DFT results

When FeIr$_7$ (No. 225) (under an applied pressure of 5 GPa) is calculated with DFT (PBEsol) (remark: not the ground state), the lowest q = 0 optical phonon frequency ν$_{opt}$ (minus sign if imaginary) is 82.98 cm⁻¹.
When hexagonal Sb$_2$Te (uniaxial [1-100] strain of +0.8%) is calculated with r²SCAN+D3(BJ), the lowest q = 0 optical phonon frequency ν$_{opt}$ (minus sign if imaginary) is 24.31 cm⁻¹.
We ran r²SCAN+SOC on LuScHf$_2$Ge$_8$ (No. 8) and found that its V/N is 18.4 A^3/atom.
We ran MACE-MPA-0 (machine-learned potential) on PtCoSi$_2$ (No. 4) and found that its lowest q = 0 optical phonon frequency ν$_{opt}$ (minus sign if imaginary) is 80.03 cm⁻¹.